We ran PBEsol+DMFT on Mn5Si in Cmmm and found that its maximum long-time d-shell magnetic moment in the paramagnetic phase is 2.387 Bohr magnetons and its maximum short-time (τ = 0) d-shell moment is 2.837 Bohr magnetons.